Computed values

MEAM (force field) run on Si2C3 in I-4m2 finished: volume = 9.1 Å³/atom
PET-MAD-S 1.6 (machine-learned potential) run on SnVZr in I4/mmm finished: volume = 19.8 Å³/atom
DFT-r2SCAN run on InRbO2 in R-3m finished: volume = 15.5 Å³/atom
r²SCAN+D3(BJ) run on HfZrSe2Te2 in P-3m1, +1% biaxial strain in the (0001) plane finished: volume = 28.3 Å³/atom
PET-MAD-S 1.6+D3(BJ) (machine-learned potential) run on CdAt2 in P-3m1 finished: volume = 37.5 Å³/atom
DFT-PBEsol run on OsSrNa2O6 in Fm-3m finished: volume = 15.1 Å³/atom
mBEEF run on Zn2Pd3CdMg2 in Immm finished: volume = 15.5 Å³/atom
N12 run on AlGa3N3As in Cm finished: volume = 13.2 Å³/atom